First-principles data

Formula & Symmetry & Case & Method & Remark & Result \\
\hline
wurtzite AlN & P6$_3$mc & interstitial Fe (Fe$_{\mathrm{i}}$), q = +3, S = 1/2, n$_{def}$ = 1 × 10²⁰ cm⁻³, no scattering by free electrons or holes & PBEsol (partly with r²SCAN force constants) + T-matrix and Boltzmann transport & the same calculation in r2SCAN missed its lab check on dopants that give free carriers; the defect's scattering is probably a little low; leaves out scattering by the defect's spin or reorientation & mode-averaged phonon-defect scattering rate at ν = 2 THz 0.98 ns⁻¹; mode-averaged phonon-defect scattering rate at ν = 3 THz 5.9 ns⁻¹; mode-averaged phonon-defect scattering rate at ν = 4 THz 23 ns⁻¹; mode-averaged phonon-defect scattering rate at ν = 6 THz 130 ns⁻¹; mode-averaged phonon-defect scattering rate at ν = 8 THz 150 ns⁻¹; mode-averaged phonon-defect scattering rate at ν = 12 THz 230 ns⁻¹ \\
V interstitial in a-W$_2$C & - & initially placed in the largest voids and relaxed, averaged over sites & PBEsol on r²SCAN geometries & the same calculation in r2SCAN missed its lab check; a learned potential made the glass; the glass settled further at some sites; single hops understate the barrier to diffusion & lowest barrier for a single hop 1.87 eV; solution energy at the transition state of the lowest-barrier hop (bulk V reference) 1.31 eV \\
bare InP (110) substrate & - & O atom (bonded to H and C, and to In of the surface) of intact adsorbed iPrOH, adsorbed at an areal density of 0.68/nm² & HSE06 ΔSCF on r²SCAN+rVV10 geometries & not checked against measurements & O 1s core-level shift (CLS) vs. O bonded to H and C in gas-phase iPrOH -0.67 eV \\
diamond cubic Si & Fd$\bar{3}$m & Au–In defect pair (Au$_{\mathrm{Si}}$–In$_{\mathrm{Si}}$), charge 0, spin 1, about C3v symmetry, nucleus: Si with 4 Si at 2.35 to 2.36 Å, 5.72 Å from the atom with the most spin, mean of 3 alike & HSE06 hybrid DFT & the ground state is unsure; the isotropic part lacks core polarization & smallest-magnitude principal value of the ²⁹Si hyperfine tensor -4.33 MHz; ²⁹Si principal hyperfine coupling constant (intermediate in magnitude) -4.51 MHz; silicon-29 hyperfine interaction along the principal axis of strongest coupling -9.01 MHz \\
zb-GaN (F-43m) (110) free-standing film of 10 cation layers & - & hkl for a 4.5 × 4.5 × 4.5 Å cell, 2×2 in-plane cell, +3 HF per face per 57 Å² & r²SCAN+rVV10 & not checked against measurements; sensitive to the arrangement of H; the k-mesh can miss a band edge & electron affinity measured from the bulk E$_C$ to the mean of the two surface vacuum levels 5.34 eV \\
monoclinic HfO$_2$ & - & S–H defect pair (S$_{\mathrm{O}}$–H$_{\mathrm{i}}$), on O bonded to 3 Hf at 2.08 Å on average, magnetization 1 μB per cell at charge +2 and 0 μB per cell at charge +1 & DD-r²SCAN & it has rearranged away from the named sites; one charge is never the lowest (negative U); such values missed their lab check & reorganization energy in charge state +2, from the optimized geometry of charge state +1 1.15 eV; Huang–Rhys factor S for relaxation in charge state +2 from the geometry of charge state +1 32; effective vibrational energy ħΩ of the charge +2 state along the +2/+1 configuration coordinate 30 meV; reorganization energy in charge state +1, from the optimized geometry of charge state +2 1.51 eV; Huang–Rhys factor S for relaxation in charge state +1 from the geometry of charge state +2 39; effective vibrational energy ħΩ of the charge +1 state along the +2/+1 configuration coordinate 34 meV \\
C vacancy near the 4H-SiC/nitrided SiO$_2$ interface, polar faces & - & 1.3 Å into the 4H-SiC from interface 1, the Si face, (0001), of 4H-SiC against nitrided SiO2, at a site bonded to 4 Si & HISS & one site in one model; the same calculation in HSE06 missed its lab check & spacing of the (q/q−1) and (q+1/q) charge transition levels, U_eff = ε(q/q−1) − ε(q+1/q), at q = -1 0.43 eV \\
the first transition state in the aqueous cleavage of the Al-N bond of Al(NH2)2(NH3)-NHAl(NH2)2(NH3) (a cluster model of AlN) by HF & - & 3 further explicit waters, etchant at 1 mol/L, a path on which the metal first binds the new group; at this point: Al-F forms & B3LYP-D4/C-PCM & - & distance between the central Al and the leaving N 1.975 angstrom; unsigned wavenumber of the imaginary mode 144 1/cm; forming Al–F bond distance 2.583 angstrom; ∠(incoming group···central atom–leaving group) 90 ° \\